Computed values

PET-OMAD-S (machine-learned potential) run on Nb₂VRu₆Zn₃ (Immm) finished: volume = 13.8 Å³/atom
PBEsol run on Ba₇Sb₄O (C2/m), point defect V_{Sb}[0] (7-fold site), 36-atom supercell, elemental reference states (remark: doubtful) finished: formation energy = 3.03 eV
PBEsol run on V₂CS(112̄0) surface (R3̄m), 6.1 Å slab finished: surface energy = 2.30 J/m2
PBEsol run on Sc₆ON₄ (C2/m) finished: longitudinal speed of sound in a polycrystal = 9.062 km/s, transverse speed of sound in a polycrystal = 5.563 km/s, elastic Debye temperature = 794.5 K
PET-MAD-S 1.6 (machine-learned potential) run on Ag₂CdSiS₄ (I4̄2m) finished: lowest optical phonon at the zone centre (negative if imaginary) = 34.76 cm⁻¹
r2SCAN run on Ag₄Al₃ (R3), point defect Al_{Ag}[0] (site 1 of 2), 28-atom supercell finished: density of states within about 0.4 eV of the Fermi level = 0.309 states/eV per atom
PBEsol run on Ta2WAlC2 (P3m1), Hf substituting for Ta (site 3 of 4), 1 in 16 (remark: doubtful: the cells may differ in a second way, such as a distortion that only some of them made, so their differences needn't come from the stated change) finished: substitution energy = -0.58 eV
HSE06 run on La₂ZnN₂ (I4/mmm) finished: density of states within about 0.4 eV of the Fermi level = 0.265 states/eV per atom